compound & symmetry & case & method & remark & result \\
\hline
2H-WSe2 & P6_3/mmc & Pb_{W} & r²SCAN+rVV10 & this charge state isn't settled & net atomic charge of Pb from Bader analysis, defect charge state 0 0.98 e \\
t-ZrO2 & - & Pb_{Zr} & DFT-r2SCAN & - & net atomic charge of Pb from Bader analysis, defect charge state 0 2.22 e; net atomic charge of Pb from Bader analysis, defect charge state -2 1.45 e \\
β-PbF2 (111) surface & - & top Pb atom (originally bonded to 7 F) carrying 1 CH3 (the surface has 1 F fewer), surface unit cell of 1.35 nm² & r²SCAN+rVV10 & - & Bader charge of the Pb atom 1.23 e; total Bader charge of the ligands -0.39 e; displacement of the Pb atom toward the vacuum -0.46 angstrom; shortest Pb–surface bond length 2.41 angstrom; number of surface atoms still bonded to the Pb atom 4 \\
zinc blende InAs & - & Pb_{In} & r²SCAN+rVV10 & - & net atomic charge of Pb from Bader analysis, defect charge state +1 0.63 e \\
Aurivillius-phase SrBi2Ta2O9 & Cmc2_1 & Pb_{Bi} & DFT-r2SCAN & this charge state isn't settled & net atomic charge of Pb from Bader analysis, defect charge state +1 2.09 e \\
ZB InP & - & Pb_{In} & r²SCAN+rVV10 & - & net atomic charge of Pb from Bader analysis, defect charge state +1 0.77 e \\
molybdenite (MoS2) & P6_3/mmc & Pb_{Mo} & r²SCAN+rVV10 & this charge state isn't settled & net atomic charge of Pb from Bader analysis, defect charge state 0 1.18 e \\
HfO2 & Pca21 & Pb on Hf's site & DFT-r2SCAN & this charge state isn't settled & net atomic charge of Pb from Bader analysis, defect charge state +2 2.19 e \\